- Lu-Ag-In compound LuAg2In (Fm-3m, #225): r2SCAN meta-GGA phonon-limited resistivity at 300 K 18.1 μΩ cm
- InHg2Se3I (P1, #1): r2SCAN+rVV10 formation energy -0.42 eV per atom
- Ac-Ir-Tl-In compound Ac2IrTl4In4 (P4/mmm, #123), wavelength: 633, thickness: 10: r2SCAN, for the best-conducting or the mean polarisation energy of the lowest plasmon for the best-conducting or the mean polarisation 11.21 eV
- cubic Sn3Y: derived from r2SCAN and from Eliashberg theory (on PBEsol's linear response) thermodynamic critical field at 0 K 55 mT
- rubidium platinum chloride Rb2PtCl4 (P4/mmm, #123): G0W0 with spin-orbit coupling calculated band gap 4.52 eV
- RhTeCl (Pmmn, #59): r2SCAN+rVV10 magnetic moment 0.00 μB per atom
- TlSe-type In0.5Ga0.5Se (I4/mcm, #140): rev-vdW-DF2 formation energy -0.49 eV per atom
- Pb2HfO4 (P21/c): r2SCAN meta-GGA magnetic moment 0.00 μB per atom